| Formula | Case | Method | Remark | Result |
|---|---|---|---|---|
| amorphous In-Ga-Zn-O (In:Ga:Zn = 2:1:3) | In atom (with a share of the trapped electrons; neighbours O at 2.13, 2.14 and 2.25 Å; nearest metal In at 2.82 Å; 4.56 Å from the defect) at interstitial H (charge -1; as a hydroxyl; nearest metals Zn at 2.4 Å, Ga at 2.5 Å, In at 2.7 Å, In at 2.7 Å and In at 2.7 Å) | DFT-r2SCAN | not checked against measurements; a learned potential made the glass; metals trap two of the electrons, and in HSE06 such forms are almost never as stable as charge +1; includes a lasting rearrangement of the glass; without the cell's charged background, about 0.2 eV higher per unit of positive charge; with the core hole its sign may differ | initial-state In 1s binding-energy shift (relative to its element's mean in the defect-free film) 0.70 eV; initial-state In 1s binding-energy shift (relative to the same atom without the defect) 0.62 eV |
| SiCl4 adsorbed on hydroxylated monoclinic HfO2(-111), with 2.3 terminal OH and 2.3 bridging OH per nm² | coverage 0.76 per nm², reacted: split into SiCl3 (on Hf and O) and Cl (on Hf), 1 Si-Cl bond opened | ωB97M-V//r2SCAN+rVV10 | not checked against measurements; other products may be lower | reactive adsorption energy from the gas (negative if exothermic) -2.77 eV |
| O-covered Al(110) at a coverage of 4.4 O atoms/nm², starting from the clean surface | 0.90 nm² cell | r2SCAN+rVV10 | a rebuilt layer, which a real surface needn't reach; from a provisional projection | mean ICOHP of the intact back bonds to Al before the modification (lifted surface Al bonded to 1 O of the added atoms) -2.49 eV; mean ICOHP of the intact back bonds to Al after the modification (lifted surface Al bonded to 1 O of the added atoms) -1.60 eV |
| gaseous LuCl3 | name: lutetium trichloride | ωB97M-V//ωB97X-D3(BJ) | not checked against measurements | vertical ionization energy 11.57 eV; adiabatic ionization energy 10.77 eV; vertical electron affinity 1.33 eV; adiabatic electron affinity 1.46 eV; anion vertical detachment energy 1.66 eV |